At the hybrid DFT (HSE06) level, NiAs-type scandium monotelluride (uniaxial [1-100] strain of +1%) shows a calculated band gap of 0.00 eV.

According to hybrid DFT (HSE06), orthorhombic ordered Sc₀.₂₅Al₀.₇₅N (Amm2, No. 38) has a calculated band gap of 4.16 eV.

According to r²SCAN-L, tetragonal BaBiO₂I (I4mm, No. 107) (strained +6.75% in shear between [100] and [001]) has a calculated band gap of 2.15 eV.

According to PBEsol+D3(BJ), orthorhombic CuSi₂P₃ (Imm2, No. 44) (at 12 gigapascals) has a calculated band gap of 0.00 eV.